First-principles data

r²SCAN+D3(BJ) gives beta-GeBr4 (remark: doubtful) a hole mass (harmonic mean over directions) of 3.195 m_e.

LDA gives ScGe2SbS5 [P3m1] a hole mass (harmonic mean over directions) of 0.407 m_e.

r²SCAN+D3(BJ) gives ordered AlSe0.5S0.5 [P3m1] a hole mass (harmonic mean over directions) of 0.599 m_e.

PBE+D3(BJ) predicts that Li2GeS3 [Cc] (strained +3.38% in shear between [001] and [010]) (remark: doubtful) has a hole mass (harmonic mean over directions) of 0.825 m_e.

optB86b-vdW gives ordered GaTe0.25Se0.25S0.5 [P3m1] a hole mass (harmonic mean over directions) of 0.254 m_e.

rev-vdW-DF2 gives ordered SnS0.5Se0.5 [Pmn21] (ε = +1% along [001], all other strain components zero) a hole mass (harmonic mean over directions) of 0.261 m_e, an energy relative to the unstrained cell of 0.258 meV/atom and a uniaxial stress, positive in tension of 0.365 GPa.

optB88-vdW gives Ga4AlPAs4 [R3m] a hole mass (harmonic mean over directions) of 0.129 m_e.

PBE predicts that Na5LiS6 [Amm2] (+2.4% biaxial strain in the (010) plane) has a hole mass (harmonic mean over directions) of 0.984 m_e.

PBEsol gives Na2CaSiO4 [I-42m] a hole mass (harmonic mean over directions) of 3.691 m_e.

RPBE gives Mg2TiSiO6 [R3] a hole mass (harmonic mean over directions) of 1.780 m_e.

MS2 predicts that ordered Ta0.25Nb0.75N [Pmm2] has a hole mass (harmonic mean over directions) of 0.204 m_e.

PBE gives CsI [Fm-3m] (+3% biaxial strain in the (001) plane, other dimensions held) a hole mass (harmonic mean over directions) of 1.302 m_e.